At the DFT-r2SCAN level, tetragonal tungsten trioxide in P4/nmm shows a B_0 of 149 GPa. Measurements on WO3 (P21/c) find a bulk modulus of 27 GPa.